Bi on Al's site in Al7BN8 (space group Cm) (an ordered alloy, on the 4b site with 4 N neighbours at a mean 1.88 Å) was studied in DD-RSH-CAM (remark: the carriers may be the host's own; a charge may not be stable), where its lowest stable net charge equals -2 e.
Within DD-RSH-CAM, interstitial Si in Ga3AlP4 (space group P-43m) (an ordered alloy) (remark: a lower state may be missing; the guest may have taken a host atom's site; a charge may not be stable; a further charge may be stable; this method missed its lab check) is found to have a lowest stable net charge of -2 e.